Simulation summary

FeSbO₄ in I4₁md, no. 109 by PBE0 => formation energy -1.6 eV/atom
KCrF₃ in I4/mcm, no. 140 by r2SCAN+U => formation energy -2.9 eV/atom
Mn2FeSiO5 in P-1 by r2SCAN+U => formation energy -2.2 eV/atom
Li₄MgAs₂ in R3̄m, no. 166 by r²SCAN => formation energy -0.8 eV/atom
CsAgCl₂ in P3₁21, no. 152 by r2SCAN+rVV10 => formation energy -1.5 eV/atom
MgIn2S4 in Fd-3m by GGA-PBE => formation energy -0.8 eV/atom
CsCl-type CsBr in Pm-3m by GGA-PBEsol => formation energy -1.8 eV/atom; vs observed: formation enthalpy = -405.8 kJ/mol (298 K)
Li₂BeB₂O₅ in C2, no. 5 by HSE => formation energy -2.5 eV/atom
Ba₃CoO₄ in R3̄c, no. 167 by r²SCAN => formation energy -2.4 eV/atom
SnGe₂As₃ in C2/m, no. 12 by optB86b-vdW => formation energy 0.0 eV/atom
K2Mn2FeS4 in Ccc2 by GGA-PBE => formation energy -0.9 eV/atom
NbSeBr in P1̄, no. 2, spin-restricted by r²SCAN => formation energy -1.1 eV/atom
Ni2O3 in C2/m by r²SCAN => formation energy -1.0 eV/atom; vs observed: Ni2O3 (phase not stated): formation enthalpy = -487 kJ/mol (298 K)
LiPtAl₂ in Fm3̄m, no. 225 by r²SCAN => formation energy -0.9 eV/atom
Na₂CeHgO₄ in P2/c, no. 13, spin-restricted by r²SCAN => formation energy -2.1 eV/atom
MgBeF₄ in Cmcm, no. 63 by r²SCAN => formation energy -3.6 eV/atom
Ti₄MnBi₂ in I4/mcm, no. 140 by r2SCAN+rVV10 => formation energy -0.3 eV/atom
BaLaTiMoO₆ in C2/m, no. 12 by r²SCAN => formation energy -3.1 eV/atom
FrBHBr₃ in Pnma, no. 62 by HSE06+D3 => formation energy -1.0 eV/atom
MgBe₅P₄ in R3m, no. 160 by r²SCAN => formation energy -0.4 eV/atom
LaNiAl2 in Pmma by r²SCAN => formation energy -0.6 eV/atom
Cu₃BS₃ in P6₃, no. 173 by HSE => formation energy -0.3 eV/atom
Mn₂TiO₆ in P1, no. 1 by r2SCAN+rVV10 => formation energy -2.4 eV/atom
MnCuGe in F4̄3m, no. 216 by r²SCAN => formation energy 0.0 eV/atom